Computed values

polar orthorhombic (Pca21) Hf0.5Zr0.5O2 with La on 6.25% of the cation sites and compensating vacancies on 1.56% of the O sites, (001) film at -3% biaxial strain, one quasi-random Hf15Zr15La2O63 cell | r2SCAN+rVV10 | mean Born effective charge on La atoms: 4.35 e | mean Born effective charge on Hf atoms: 5.24 e | mean Born effective charge on Zr atoms: 5.30 e | mean Born effective charge on O atoms: -2.65 e
a-In-Zn-O (cation ratio In:Zn = 5:1), O atom (bonded to 3 In; 3.79 Å from the defect) at an O vacancy holding one H (charge -1; as H on metal; the missing O was bonded to 3 In; nearest metals In at 1.9 Å, In at 2.0 Å, In at 2.4 Å, In at 2.7 Å and Zn at 4.0 Å) | LAK on r2SCAN geometries (remark: such values missed their lab check; a learned potential made the glass; the structure isn't a minimum in HSE06; it may ionize in a larger cell; metals trap two of the electrons, and in HSE06 such forms are almost never as stable as charge +1) | electric quadrupole coupling constant C_Q of the O-17 nucleus: 7.01 MHz
HfO2 [Pca21], vacancy of Hf next to a vacancy of O, charge -1, spin 1/2, on the O site with 3 Hf at a mean 2.10 Å, about C1 symmetry, nucleus: O with 3 Hf at 2.08 to 2.71 Å and 1 O at 2.22 Å, with the most spin | PBEsol on HSE06 geometries (remark: this charge is never the stable one; the electron may be partly the host's own) | ¹⁷O hyperfine coupling (A_xx + A_yy + A_zz)/3: -24.0 MHz | axial component of the ¹⁷O hyperfine tensor, (A∥ − A_iso)/2: -86.2 MHz | oxygen-17 quadrupole coupling constant (QCC): -8.39 MHz | N↑ − N↓ in the atom's Voronoi cell: 0.564 electrons
gaseous PdCp(OH), name: (cyclopentadienyl)(hydroxo)palladium | ωB97M-V//ωB97X-D3(BJ) (remark: not checked against measurements; a ground state's spin is unsure) | first vertical ionization energy: 7.78 eV | AIE: 7.45 eV | vertical electron affinity (VEA): 1.38 eV | AEA: 1.90 eV